Task: estimate the r2SCAN result for Ag2ZnGeS4 (Pc).
Answer: bulk modulus 65 GPa

Task: estimate the r2SCAN result for Zr₃C₂Bi₂ (R-3m, rhombohedral).
Answer: bulk modulus 59 GPa

Q: What does r2SCAN give for ScRhGe (P-62m)?
A: The bulk modulus is 154 GPa.

Task: estimate the r2SCAN+rVV10 result for Cs₂GaAlTe₄ (C2, monoclinic).
Answer: bulk modulus 14 GPa

Q: What does r2SCAN+U give for NiTc₂O₈ (P-3, trigonal)?
A: The bulk modulus is 16 GPa.

Q: What does r2SCAN give for Mn₉Pt₂B₈ (Immm, orthorhombic)?
A: The bulk modulus is 209 GPa.

Q: What does r2SCAN+U give for Ni₄Nb₂O₉ (Pbcn, orthorhombic)?
A: The bulk modulus is 180 GPa.

Q: What does r2SCAN give for Ti₅Si₄ (P4₁2₁2, tetragonal)?
A: The bulk modulus is 151 GPa.

Q: What does r2SCAN give for L10 TaIr?
A: The bulk modulus is 296 GPa.

Q: What does r2SCAN+rVV10 give for MgIn₄Te₄ (P-3m1, trigonal)?
A: The bulk modulus is 43 GPa.

Task: estimate the r2SCAN result for Ag₃Nb₄O₁₂ (P-1, triclinic).
Answer: bulk modulus 96 GPa

Q: What does r2SCAN give for Sc₆Ge₂CSe₃ (C2/m, monoclinic)?
A: The bulk modulus is 87 GPa.

Task: estimate the r2SCAN result for YTiSi (P4/nmm, tetragonal).
Answer: bulk modulus 93 GPa

Q: What does r2SCAN give for Y₆MoSb₂ (P-62m, hexagonal)?
A: The bulk modulus is 60 GPa.

Task: estimate the r2SCAN result for NaFe₄Ge₂ (P4₂/mnm, tetragonal).
Answer: bulk modulus 90 GPa

Q: What does r2SCAN+rVV10 give for Ag2HgGeTe3S (Cm)?
A: The bulk modulus is 39 GPa.

Task: estimate the r2SCAN result for Rh₃Te₈ (R-3, rhombohedral).
Answer: bulk modulus 66 GPa

Task: estimate the r2SCAN result for BaLa₅ZnS₅ (P4/nmm, tetragonal).
Answer: bulk modulus 67 GPa

Q: What does r2SCAN give for KBaHf₆N₉ (P312, trigonal)?
A: The bulk modulus is 147 GPa.

Task: estimate the r2SCAN result for Si3N4 (C2/m).
Answer: bulk modulus 167 GPa
Measurements on Si3N4 (β, P63/m) find a bulk modulus of 225 GPa (ceramic, sintered with 2 wt% Al2O3 and 6 wt% Y2O3, over 99.5% dense).

Task: estimate the r2SCAN+U result for Li₄NiFeSc₄O₁₀ (C2/c, monoclinic).
Answer: bulk modulus 140 GPa

Task: estimate the r2SCAN+rVV10 result for Cu₂MgSiTe₄ (Pmn2₁, orthorhombic).
Answer: bulk modulus 54 GPa

Task: estimate the r2SCAN result for LuSnF₇ (P2₁/c, monoclinic).
Answer: bulk modulus 58 GPa

Q: What does r2SCAN+D4 give for Mg2FeRu(P2O7)2 (P-1)?
A: The bulk modulus is 127 GPa.